DFT results

| formula | space group | system | method | surface formation energy [J/m^2] |
|---|---|---|---|---|
| Rb2Zr3Pd9P7 | P-6 | (10-10) slab | r2SCAN+rVV10 | 0.86 |